First-principles data

## NbAs(001) (I4₁md) contact on CdSnP₂(110) (I4̄2d)
r²SCAN+rVV10 with HSE06 band edges results
remark: this method failed a lab check: a barrier's change between two metals on one substrate
Ec − EF at the interface: 0.456 eV
EF − Ev at the interface: 0.743 eV

## HfB₂(101̄1) (P6/mmm) contact on CuCl(110) (F4̄3m)
r²SCAN+rVV10 with HSE06 band edges results
remark: this method failed a lab check: a barrier's change between two metals on one substrate
Ec − EF at the interface: 0.984 eV
EF − Ev at the interface: 1.38 eV

## LaMg₂(100) (Fd3̄m) contact on SiS₂(010) (Ibam)
r²SCAN+rVV10 with HSE06 band edges results
remark: this method failed a lab check: a barrier's change between two metals on one substrate
Ec − EF at the interface: 0.700 eV
EF − Ev at the interface: 3.18 eV

## YbHg(100) (Pm3̄m) contact on Cu₂ZnGeS₄(001) (I4̄2m)
r²SCAN+rVV10 with HSE06 band edges results
remark: this method failed a lab check: a barrier's change between two metals on one substrate
Ec − EF at the interface: 0.0999 eV
EF − Ev at the interface: 1.56 eV

## SiGe(110) with a Ru₂Si overlayer
r²SCAN with HSE06 band edges results
Ec − EF at the interface: 0.855 eV
EF − Ev at the interface: 0.179 eV

## TiN(100) (Fm3̄m) contact on Ba₄Sb₂O(001) (I4/mmm)
r²SCAN+rVV10 with HSE06 band edges results
remark: this method failed a lab check: a barrier's change between two metals on one substrate
Ec − EF at the interface: -0.161 eV
EF − Ev at the interface: 1.12 eV

## Ta(100) (Im3̄m) contact on BaGeO₃(001) (P2₁2₁2₁)
r²SCAN+rVV10 with HSE06 band edges results
remark: this method failed a lab check: a barrier's change between two metals on one substrate
Ec − EF at the interface: 0.0291 eV
EF − Ev at the interface: 5.48 eV

## Tl(101̄0) (P6₃/mmc) contact on Si₃Ge(210) (P4̄m2) [diamond structure (310)]
r²SCAN+rVV10 with HSE06 band edges results
remark: this method failed a lab check: a barrier's change between two metals on one substrate
Ec − EF at the interface: 0.589 eV
EF − Ev at the interface: 0.236 eV

## Y₂BiO₂(101) (I4/mmm) contact on Al₄C₃(0001) (R3̄m)
r²SCAN+rVV10 with HSE06 band edges results
remark: this method failed a lab check: a barrier's change between two metals on one substrate
Ec − EF at the interface: 0.197 eV
EF − Ev at the interface: 1.95 eV

## Au(111) (Fm3̄m) contact on K₂Te(111) (Fm3̄m)
r²SCAN+rVV10 with HSE06 band edges results
remark: this method failed a lab check: a barrier's change between two metals on one substrate
Ec − EF at the interface: 1.19 eV
EF − Ev at the interface: 1.60 eV

## Ti₅Si₃(101̄0) (P6₃/mcm) contact on Ba₂OTe(001) (P4/nmm)
r²SCAN+rVV10 with HSE06 band edges results
remark: this method failed a lab check: a barrier's change between two metals on one substrate
Ec − EF at the interface: -0.103 eV
EF − Ev at the interface: 2.52 eV

## InGaAs₂(110) with a Ca overlayer
r²SCAN with HSE06 band edges results
remark: this method failed a lab check: a barrier's change between two contacts on one III–V crystal; this method failed a lab check: a barrier's change between two nitrides or other such compounds on Si or Ge
Ec − EF at the interface: -0.385 eV
EF − Ev at the interface: 0.904 eV

## Co₂MnGe(110) (Fm3̄m) contact on LaInO₃(100) (Pnma)
r²SCAN+rVV10 with HSE06 band edges results
remark: this method failed a lab check: a barrier's change between two metals on one substrate
Ec − EF at the interface: 1.01 eV
EF − Ev at the interface: 3.34 eV

## W(100) (Pm3̄n) contact on Zr₃GeO₈(001) (I4̄2m)
r²SCAN+rVV10 with HSE06 band edges results
remark: this method failed a lab check: a barrier's change between two metals on one substrate
Ec − EF at the interface: 1.19 eV
EF − Ev at the interface: 4.53 eV

## ZrSi₂(010) (Cmcm) contact on Ge(100) (Fd3̄m)
r²SCAN+rVV10 with HSE06 band edges results
remark: this method failed a lab check: a barrier's change between two metals on one substrate
Ec − EF at the interface: 0.610 eV
EF − Ev at the interface: 0.0611 eV

## TmMg(110) (Pm3̄m) contact on ZnTe(110) (F4̄3m)
r²SCAN+rVV10 with HSE06 band edges results
remark: this method failed a lab check: a barrier's change between two metals on one substrate; 4f levels left out
Ec − EF at the interface: 0.847 eV
EF − Ev at the interface: 1.19 eV

## Ag(111) (Fm3̄m) contact on BiNbO₄(010) (Pnna)
r²SCAN+rVV10 with HSE06 band edges results
remark: this method failed a lab check: a barrier's change between two metals on one substrate
Ec − EF at the interface: 1.73 eV
EF − Ev at the interface: 2.41 eV

## WC(101̄0) (P6̄m2) contact on GeTe(112̄0) (R3m)
r²SCAN+rVV10 with HSE06 band edges results
remark: this method failed a lab check: a barrier's change between two metals on one substrate
Ec − EF at the interface: 0.784 eV

## Ag(111) (Fm3̄m) contact on CaWO₄(101) (I4₁/a)
r²SCAN+rVV10 with HSE06 band edges results
remark: this method failed a lab check: a barrier's change between two metals on one substrate
Ec − EF at the interface: 2.18 eV
EF − Ev at the interface: 3.40 eV

## NbB(010) (Cmcm) contact on InGaAs₂(100) (P4̄m2) [zincblende (110)], lattice match 2
r²SCAN+rVV10 with HSE06 band edges results
remark: this method failed a lab check: a barrier's change between two metals on one substrate
Ec − EF at the interface: 0.150 eV
EF − Ev at the interface: 0.409 eV

## Td-WTe₂/α-In₂Se₃ monolayer (tetrahedral In down) contact
r²SCAN+rVV10 with HSE06 band edges results
remark: this method failed a lab check: a barrier's change between two contacts, against spectra
Ec − EF at the interface: 0.800 eV
EF − Ev at the interface: 0.738 eV

## Cmcm NiB(010) on Pbam Ca2SnO4(111)
r²SCAN+rVV10 with HSE06 band edges results
remark: this method failed a lab check: a barrier's change between two metals on one substrate
Ec − EF at the interface: 1.56 eV
EF − Ev at the interface: 2.92 eV

## Pnnm PtGe2(010) on C2/m Al2O3(100)
r²SCAN+rVV10 with HSE06 band edges results
remark: this method failed a lab check: a barrier's change between two metals on one substrate
Ec − EF at the interface: 2.00 eV
EF − Ev at the interface: 4.63 eV

## TaS₂(0001) (P6₃/mmc) contact on La₄Ti₃O₁₂(0001) (R3̄)
r²SCAN+rVV10 with HSE06 band edges results
remark: this method failed a lab check: a barrier's change between two metals on one substrate
Ec − EF at the interface: 3.72 eV
EF − Ev at the interface: 0.771 eV